gaseous WCl2(OH), name: dichloro(hydroxo)tungsten | binary-encounter-Bethe (BEB) theory on Hartree-Fock orbitals with an ωB97M-V threshold (remark: not checked against measurements; Hartree-Fock's electronic state may differ from DFT's) | total electron ionization cross section at 70 eV: 12.3 Å² | total electron ionization cross section at 100 eV: 12.0 Å² | total electron ionization cross section at 200 eV: 9.62 Å² | total electron ionization cross section at 500 eV: 5.69 Å² | total electron ionization cross section at 1000 eV: 3.46 Å²
gaseous MgI2, name: magnesium diiodide | binary-encounter-Bethe (BEB) theory on Hartree-Fock orbitals with an ωB97M-V threshold (remark: not checked against measurements) | total electron ionization cross section at 70 eV: 13.2 Å² | total electron ionization cross section at 100 eV: 11.8 Å² | total electron ionization cross section at 200 eV: 8.36 Å² | total electron ionization cross section at 500 eV: 4.50 Å² | total electron ionization cross section at 1000 eV: 2.63 Å²
gaseous InMe3, name: trimethylindium (TMIn) | binary-encounter-Bethe (BEB) theory on Hartree-Fock orbitals with an ωB97M-V threshold (remark: not checked against measurements) | total electron ionization cross section at 70 eV: 13.6 Å² | total electron ionization cross section at 100 eV: 13.2 Å² | total electron ionization cross section at 200 eV: 10.5 Å² | total electron ionization cross section at 500 eV: 6.27 Å² | total electron ionization cross section at 1000 eV: 3.84 Å²
gaseous GeMeI2, name: diiodo(methyl)germanium | binary-encounter-Bethe (BEB) theory on Hartree-Fock orbitals with an ωB97M-V threshold (remark: not checked against measurements) | total electron ionization cross section at 70 eV: 16.5 Å² | total electron ionization cross section at 100 eV: 15.1 Å² | total electron ionization cross section at 200 eV: 11.0 Å² | total electron ionization cross section at 500 eV: 6.07 Å² | total electron ionization cross section at 1000 eV: 3.58 Å²
gaseous RuMeCl, name: chloro(methyl)ruthenium | binary-encounter-Bethe (BEB) theory on Hartree-Fock orbitals with an ωB97M-V threshold (remark: not checked against measurements; Hartree-Fock's electronic state may differ from DFT's; a ground state's spin is unsure) | total electron ionization cross section at 70 eV: 11.0 Å² | total electron ionization cross section at 100 eV: 10.7 Å² | total electron ionization cross section at 200 eV: 8.50 Å² | total electron ionization cross section at 500 eV: 5.03 Å² | total electron ionization cross section at 1000 eV: 3.06 Å²
gaseous InMe2(SiCl3), name: dimethyl(trichlorosilyl)indium | binary-encounter-Bethe (BEB) theory on Hartree-Fock orbitals with an ωB97M-V threshold (remark: not checked against measurements) | total electron ionization cross section at 70 eV: 21.5 Å² | total electron ionization cross section at 100 eV: 20.8 Å² | total electron ionization cross section at 200 eV: 16.4 Å² | total electron ionization cross section at 500 eV: 9.59 Å² | total electron ionization cross section at 1000 eV: 5.82 Å²
gaseous HOI, name: hypoiodous acid | binary-encounter-Bethe (BEB) theory on Hartree-Fock orbitals with an ωB97M-V threshold (remark: not checked against measurements) | total electron ionization cross section at 70 eV: 6.72 Å² | total electron ionization cross section at 100 eV: 6.40 Å² | total electron ionization cross section at 200 eV: 4.94 Å² | total electron ionization cross section at 500 eV: 2.85 Å² | total electron ionization cross section at 1000 eV: 1.72 Å²
gaseous MoCl4(NMe2), name: tetrachloro(dimethylamido)molybdenum | binary-encounter-Bethe (BEB) theory on Hartree-Fock orbitals with an ωB97M-V threshold (remark: not checked against measurements; Hartree-Fock's electronic state may differ from DFT's) | total electron ionization cross section at 70 eV: 23.6 Å² | total electron ionization cross section at 100 eV: 22.9 Å² | total electron ionization cross section at 200 eV: 18.1 Å² | total electron ionization cross section at 500 eV: 10.5 Å² | total electron ionization cross section at 1000 eV: 6.37 Å²
gaseous W(CO)5, name: pentacarbonyltungsten | binary-encounter-Bethe (BEB) theory on Hartree-Fock orbitals with an ωB97M-V threshold (remark: not checked against measurements; its ionization threshold is unsure; Hartree-Fock's electronic state may differ from DFT's) | total electron ionization cross section at 70 eV: 18.2 Å² | total electron ionization cross section at 100 eV: 18.4 Å² | total electron ionization cross section at 200 eV: 15.5 Å² | total electron ionization cross section at 500 eV: 9.55 Å² | total electron ionization cross section at 1000 eV: 5.92 Å²
gaseous SnBrI3, name: bromotriiodotin | binary-encounter-Bethe (BEB) theory on Hartree-Fock orbitals with an ωB97M-V threshold (remark: not checked against measurements) | total electron ionization cross section at 70 eV: 21.7 Å² | total electron ionization cross section at 100 eV: 19.9 Å² | total electron ionization cross section at 200 eV: 14.4 Å² | total electron ionization cross section at 500 eV: 7.87 Å² | total electron ionization cross section at 1000 eV: 4.63 Å²
gaseous HfPhCl3, name: trichloro(phenyl)hafnium | binary-encounter-Bethe (BEB) theory on Hartree-Fock orbitals with an ωB97M-V threshold (remark: not checked against measurements; Hartree-Fock's electronic state may differ from DFT's) | total electron ionization cross section at 70 eV: 24.5 Å² | total electron ionization cross section at 100 eV: 23.7 Å² | total electron ionization cross section at 200 eV: 18.7 Å² | total electron ionization cross section at 500 eV: 10.9 Å² | total electron ionization cross section at 1000 eV: 6.59 Å²
gaseous PH2(NEtMe), name: (ethylmethylamino)phosphine | binary-encounter-Bethe (BEB) theory on Hartree-Fock orbitals with an ωB97M-V threshold (remark: not checked against measurements) | total electron ionization cross section at 70 eV: 14.5 Å² | total electron ionization cross section at 100 eV: 14.0 Å² | total electron ionization cross section at 200 eV: 11.0 Å² | total electron ionization cross section at 500 eV: 6.36 Å² | total electron ionization cross section at 1000 eV: 3.83 Å²